Calculations on monoclinic Ta₂Nb₂Si₃Ge (Pm) with MACE-MPA-0 (machine-learned potential) (remark: doubtful: it relaxed to a cell whose proportions differ from the given one's by over 8%) yield a formation energy of -0.34 eV per atom.
With MACE-MPA-0 (machine-learned potential), we obtain for monoclinic PdNiSiGe (P2₁) (periodic 2/2 multilayer) a formation energy of -0.42 eV per atom.
With PET-OMat-S (machine-learned potential), we obtain for SrEuTl4 (P-6m2) (1 + 1 superlattice) a formation energy of -0.35 eV per atom.
Calculations on a 2D sheet of TaS₂ with GGA-PBE (remark: doubtful: it includes the strain energy of another functional's geometry) yield a formation energy of -1.04 eV per atom.